First-principles data

With r2SCAN, we obtain for an O atom (bonded to 2 In, 1 Ga and 1 Zn; 3.63 Å from the defect) at an O vacancy (charge 0; the missing O was bonded to 1 In, 1 Ga and 2 Zn; nearest metals In at 1.5 Å, Ga at 1.8 Å, Zn at 2.2 Å, Zn at 2.7 Å and Ga at 3.5 Å) in amorphous InGaZnO4 (cooled at 3 K/ps) (remark: not checked against measurements; a learned potential made the glass; includes a lasting rearrangement of the glass; with the core hole its sign may differ) a ΔE_B(O 1s, initial state) with respect to the pristine-film O average of -0.23 eV and an initial-state O 1s core-level binding energy shift relative to the same atom in the defect-free structure of -0.01 eV.